When the Ca-La-Zn compound CaLaZn₂ in Fm-3m is calculated with DFT (r2SCAN), the E_form is -0.32 eV per atom.

We ran r2SCAN+rVV10 on ClF3 in Pnma and found that its E_form is -0.73 eV per atom.

We ran DFT (r2SCAN) on BAs in R3m and found that its E_form is -0.10 eV per atom.

We ran DFT (r2SCAN) on Mg₃TeO₆ in R3 and found that its E_form is -2.33 eV per atom.

When Ba4CrO5 in Cmcm is calculated with DFT (r2SCAN), the E_form is -2.61 eV per atom.

When Rb₂LaIBr₄ in R-3m is calculated with HSEsol, the E_form is -1.99 eV per atom.

We ran DFT (PBE) on the Ca-Ni-Zn compound Ca₂NiZn₆ in R-3m and found that its E_form is -0.25 eV per atom.

When rock-salt CsCl in Fm-3m is calculated with r2SCAN+rVV10, the E_form is -2.30 eV per atom. Experimentally, CsCl (CsCl type, Pm-3m) has a formation enthalpy of -443 kJ/mol.

We ran r2SCAN+rVV10 on NiCoO₃ (nickel cobalt oxide) in R-3 and found that its E_form is -1.26 eV per atom.

We ran DFT (PBEsol) on LiCrS₂ (lithium chromium sulfide) in P-3m1 and found that its E_form is -1.03 eV per atom.

We ran r2SCANh on Li4Cu2Se3 in Imm2 and found that its E_form is -1.02 eV per atom.

We ran r2SCAN+rVV10 on Y₂Ac₃Te₃ (yttrium actinium telluride) in P6₃/mcm and found that its E_form is -1.12 eV per atom.

We ran optB88-vdW on orthorhombic PdSe2 in Pbca and found that its E_form is -0.26 eV per atom.

We ran DFT (r2SCAN) on KZn₂P₂ (potassium zinc phosphide) in I4/mmm and found that its E_form is -0.39 eV per atom.

When the K-Au-Sn compound K₄Au₅Sn in C2/m is calculated with DFT (r2SCAN), the E_form is -0.34 eV per atom.

We ran r2SCAN+U on Lu₂NiTiO₆ (lutetium nickel titanium oxide) in R3 and found that its E_form is -3.19 eV per atom.